DFT results

crystal & case & functional & remark & core-level Al 2p3/2 binding energy (from the vacuum level of the adsorbate-free surface, calibrated to one measured line) [eV] \\
\hline
bare non-crystalline Al₂O₃ & surface Al atom (bonded to 4 O, and to F of the adsorbate; 1.1 Å below the adsorbate-free surface's top heavy atom) beside reacted WF6 (split into F5W (on Al and O) and F (on Al)), adsorbed at a surface density of 0.90 × 10¹⁴ per cm² & PBEsol ΔSCF on r2SCAN+rVV10 geometries & its lab check passed, but had no case like this; one small patch, and a learned potential made the glass; its calibration, in a metal, may not carry over; other products may be lower & 80.23 \\